{"compound": "bare (100)-oriented germanium surface with asymmetric dimers in a primitive (2×2) pattern", "system": "surface Ge atom (bonded to 2 Ge, and to N of the adsorbate; 0.2 Å above the adsorbate-free surface's top heavy atom) beside reacted NH (inserted into a surface Ge-Ge bond), adsorption density 0.78 nm⁻²", "method": "r²SCAN on r²SCAN+rVV10 geometries", "remark": "other products may be lower", "atoms-in-molecules (AIM) charge on Ge in the ground state [e]": 0.56, "atoms-in-molecules (AIM) charge on Ge with the core vacancy present and its charge counted [e]": 0.48}
{"compound": "trinickel silicide (Ni₃Si)", "space_group": "Pm3̄m", "system": "substitutional Ge impurity at the Si site", "method": "r2SCAN meta-GGA", "Bader charge on Ge [e]": 0.25, "local magnetic moment on Ge [Bohr magnetons]": 0.01, "Ω_rel [Å^3]": 2.5, "d_min(Ge-Ni) [Å]": 2.48}